We ran r²SCAN+rVV10 on SrPbBr4 (space group P2/m) and found that its electron mass within layers is 0.56 m_e, its electron density of states mass is 2.0 m_e, its effective density of conduction states at 300 K is 7e+19 per cm³, its distance to the next conduction band is 0.79 eV, its hole mass is 1.4 m_e and its hole mass within layers is 1.2 m_e.